DFT results

Within DFT-PBEsol, the CeCu2Ge2(1 0 0) surface (I4/mmm) (t_film = 4.1 Å) is found to have an E_surf of 1.53 J/m^2. The (100) surface of Au4NI (I-4m2) (10.8 Å film) was studied in DFT-r2SCAN, where its E_surf equals 0.46 J/m^2. Within MACE-MPA-0 (machine-learned potential), the CuAl2-type chromium diantimonide(1 0 1) surface (I4/mcm) (t_film = 10.6 Å) is found to have an E_surf of 0.47 J/m^2. In experiments on TiN (Fm-3m), the work function is 4.6 eV. The (1 1 0) face of titanium(III) nitride (TiN) (t_film = 5.9 Å) was studied in vdW-DF, where its electron work function equals 3.11 eV. Within DFT (LDA), ZrSnSe4 (P2/m) is found to have a lowest Γ-point phonon frequency excluding acoustic modes (imaginary reported as negative) of 38.15 1/cm. Within rev-vdW-DF2, a sheet of VCrO2Cl2 (Pmm2) (3 ML) is found to have an energy of cleavage of 0.22 J/m^2. A substitutional Ge impurity at the As site in Ga4AsP3 (P-43m) (1 in every 4 substituted) was studied in DFT-PBEsol, where its lattice parameter a equals 5.491 Å, its ⟨d⟩ from the doped site to its 4 NNs equals 2.390 Å and its ΔV_atom/V_atom equals -0.110 %. the Pb3SeTe2(10-10) surface (P-3m1) (t_film = 11.6 Å) was studied in DFT (LDA), where its electron affinity χ equals 4.42 eV. Within DFT-PBE, a neutral interstitial O atom in beta-trisilicon tetranitride (28-atom supercell, Si-rich conditions) is found to have a defect formation enthalpy ΔHf of 1.68 eV. Within PBE+D3(BJ), a sheet of alpha-As2Te3 (C2/m) (2 layers) is found to have a reciprocal of the direction-averaged inverse hole effective mass of 0.168 m_e. BeZn2S3 (P3m1) was studied in DFT-r2SCAN, where its reciprocal of the direction-averaged inverse hole effective mass equals 0.463 m_e. A sheet of In3Te4 (R-3m) (1L nanosheet) was studied in PBE+D3(BJ), where its electron work function equals 4.92 eV.